First-principles data

r2SCAN+rVV10 gives C4H12N2S2Zn (C2/c) an averaged N self-IFC of 752 N/m, an averaged H self-IFC of 234 N/m, an averaged Zn self-IFC of 162 N/m, an averaged C self-IFC of 755 N/m and an averaged S self-IFC of 181 N/m. r2SCAN+rVV10 gives BiInS2 (R3m) an averaged Bi self-IFC of 89 N/m, an averaged In self-IFC of 27 N/m and an averaged S self-IFC of 64 N/m.